First-principles data

optB88-vdW predicts that hexagonal ZrN (zirconium(III) nitride) (P6_3/mmc) has a density of states within about 0.2 eV of the Fermi level of 0.283 states/eV per atom. revPBE predicts that cubic Li3Hg (Fm-3m) has a density of states within about 0.2 eV of the Fermi level of 0.389 states/eV per atom, a mean Fermi velocity of 8.493 10⁵ m/s, a shear modulus (Hill average) of 12.12 GPa, a Young's modulus (Hill average) of 32.41 GPa, an elastic constant C11 of 36.88 GPa and an elastic constant C12 of 31.28 GPa. r²SCAN gives orthorhombic Fe2C (diiron carbide) (Pnnm) a density of states within about 0.2 eV of the Fermi level of 0.597 states/eV per atom, a spin polarisation near the Fermi level of -62.47 % and a largest spin moment on one atom of 2.003 μB. PBE gives monoclinic PtNi3Si4 (Pm) (-1.5% biaxial strain parallel to (100), zero out-of-plane strain) a density of states within about 0.2 eV of the Fermi level of 0.287 states/eV per atom, an energy relative to the unstrained cell of 7.443 meV/atom and a mean in-plane stress, positive in tension of -6.232 GPa. PBE predicts that tetragonal Sr2NbTiO6 (P4/mmm) (+4.5% biaxial strain parallel to (001), zero out-of-plane strain) has a density of states within about 0.2 eV of the Fermi level of 0.235 states/eV per atom. PW91 predicts that FeS (P63/mmc) has a density of states within about 0.2 eV of the Fermi level of 1.032 states/eV per atom and a mean Fermi velocity of 2.706 10⁵ m/s. LDA predicts that monoclinic MnFe2Co (P2/m) (-1% biaxial strain parallel to (001)) has a density of states within about 0.2 eV of the Fermi level of 1.598 states/eV per atom, a spin polarisation near the Fermi level of 14.93 % and a largest spin moment on one atom of 2.126 μB. LDA predicts that monoclinic Ni3Cu3Sn2 (Pm) (+3% biaxial strain parallel to (001), zero out-of-plane strain) has a density of states within about 0.2 eV of the Fermi level of 0.530 states/eV per atom, an energy relative to the unstrained cell of 25.05 meV/atom and a mean in-plane stress, positive in tension of 9.653 GPa.